First-principles data

NbN (space group #187), point defect Mnᵢ
functional: optB86b-vdW on r²SCAN geometries
remark: not checked against measurements
dissolution energy of Mn, referenced to bulk Mn: 6.62 eV

TaB2 (space group P6/mmm), interstitial Cl, most stable site, Cl next to 1 B, Cl taken from Cl2 gas
functional: r²SCAN+rVV10 on rescaled r²SCAN geometries
remark: not checked against measurements; the real crystal is probably full of vacancies, unlike this ideal one; the small cell strains the interstitial, raising its energy
heat of solution without zero-point correction: 11.04 eV
energy of dissolution (r2SCAN ZPVE included): 11.11 eV